Calculated properties

GaP (gallium(III) phosphide), O incorporated on the P sublattice
functional: r2SCAN
r_min(O–Ga), charge state q = 0: 2.12 Å
displacement of O from the lattice site in charge state 0: 0.07 Å
r_min(O–Ga), charge state q = -1: 2.08 Å
displacement of O from the lattice site in charge state -1: 0.10 Å